Within r2SCAN+rVV10, Pt(111)/FeAl3Si2(110) is found to have a work of separation W_sep of 4.47 J m-2, a minimum interfacial distance of 2.29 Å and a contact potential across the interface of 1.23 eV.

Within r2SCAN+rVV10, MnBi(10-10)/Sr3SiO(100) (remark: this method failed a lab check: work of separation) is found to have a work of separation W_sep of 0.86 J m-2.

Within r2SCAN+rVV10, ScRh3(111)/HfS2(0001) (remark: this method failed a lab check: work of separation) is found to have a work of separation W_sep of 1.58 J m-2.

Within r2SCAN+rVV10, P-4m2 Ga2AsP(100) [zincblende (110)] on I-42m Cu2CdGeSe4(001) is found to have a work of separation W_sep of 0.52 J m-2, a minimum interfacial distance of 2.22 Å and an interface dipole (ID) of -0.33 eV.

Within r2SCAN+rVV10, Fe(110)/Nb2O5(110) (remark: this method failed a lab check: a work of adhesion's change between two substrates) is found to have a work of separation W_sep of 1.62 J m-2, a W_ad (capped at 2γ_metal) of 1.62 J m-2 and a wetting angle θ of 115 °.

YF3(010)/SnF3(110) was studied in r2SCAN+rVV10, where its work of separation W_sep equals 0.47 J m-2, its minimum interfacial distance equals 2.38 Å and its interface dipole (ID) equals 0.26 eV.

Within r2SCAN+rVV10, Ir(111)/WO3(010) (remark: this method failed a lab check: a work of adhesion's change between two substrates) is found to have a work of separation W_sep of 0.72 J m-2, a W_ad (capped at 2γ_metal) of 0.72 J m-2 and a wetting angle θ of 139 °.

Tl(0001)/BaF2(110) was studied in r2SCAN+rVV10 (remark: this method failed a lab check: a work of adhesion's change between two substrates), where its work of separation W_sep equals 0.31 J m-2, its W_ad (capped at 2γ_metal) equals 0.31 J m-2 and its wetting angle θ equals 110 °.

Cu6Sn5(100)/Ti3AlC(110) was studied in r2SCAN+rVV10, where its work of separation W_sep equals 3.56 J m-2, its minimum interfacial distance equals 2.42 Å and its contact potential across the interface equals 1.06 eV.

Within r2SCAN+rVV10, Te2O5(100)/La2O2Te(101) is found to have a work of separation W_sep of 1.22 J m-2, a minimum interfacial distance of 2.29 Å and an interface dipole (ID) of 4.72 eV.

P4/mbm Ta3B2(100) on P6/mmm TaB2(10-12) was studied in r2SCAN+rVV10, where its work of separation W_sep equals 5.44 J m-2, its minimum interfacial distance equals 1.76 Å and its contact potential across the interface equals -0.74 eV.

Pd(001)/La-terminated La2SiO5(010) was studied in r2SCAN+rVV10 (remark: this method failed a lab check: a work of adhesion's change between two substrates), where its work of separation W_sep equals 1.15 J m-2, its W_ad (capped at 2γ_metal) equals 1.15 J m-2 and its wetting angle θ equals 117 °.